{"formula": "H-terminated Ge(110) (one H per surface Ge atom)", "case": "etch step (*Ge)(*GeH)2GeH + HCl(g) → (*Ge)(*GeH)GeHCl + *GeH2 (HCl breaking the Ge-Ge chain bond), periodic slab with a lateral area of 1.36 nm²", "xc": "r²SCAN+rVV10", "Ge-Cl distance at the transition state (a bond that the reaction forms) [Å]": 2.75, "Ge-H distance at the transition state (a bond that the reaction forms) [Å]": 1.71, "chlorine–hydrogen separation in the transition state for the bond that breaks [Å]": 2.00, "TS bond distance of the Ge–Ge bond cleaved in the reaction [Å]": 3.01, "transition-state imaginary frequency ν‡ (lower limit) [cm^-1]": 451}
{"formula": "Si(111), with one H on each top Si atom", "case": "etch step (*Si)GeI3 + HCl(g) → *SiH + GeI3Cl(g) (HCl breaking the last Ge-Si back bond), 1.15 nm² cell", "xc": "r²SCAN+rVV10", "Ge-Cl separation at the saddle point (bond formed in the reaction) [Å]": 2.74, "Si-H separation at the saddle point (bond formed in the reaction) [Å]": 1.78, "chlorine-hydrogen distance in the transition-state geometry, for the bond that breaks [Å]": 1.85, "germanium-silicon distance in the transition-state geometry, for the bond that breaks [Å]": 3.09, "ν_imag of the transition state (lower bound) [cm^-1]": 866}